DFT results

Crystal	Symmetry	Method	Result
PdSnSe4	C2/m	HSE06+SOC	undoped conductivity over relaxation time (best conducting, 300 K) 0.0081 ×10¹⁸ per Ω m s; undoped conductivity over relaxation time (best conducting, 600 K) 0.50 ×10¹⁸ per Ω m s; undoped conductivity over relaxation time (best conducting, 900 K) 2.4 ×10¹⁸ per Ω m s; undoped conductivity over relaxation time (second, 300 K) 0.0041 ×10¹⁸ per Ω m s; undoped conductivity over relaxation time (second, 600 K) 0.29 ×10¹⁸ per Ω m s; undoped conductivity over relaxation time (second, 900 K) 1.5 ×10¹⁸ per Ω m s
HgSnS	P21/m, #11	HSE06+SOC	undoped conductivity over relaxation time (300 K) 17 ×10¹⁸ per Ω m s; undoped conductivity over relaxation time (600 K) 22 ×10¹⁸ per Ω m s; undoped conductivity over relaxation time (900 K) 30 ×10¹⁸ per Ω m s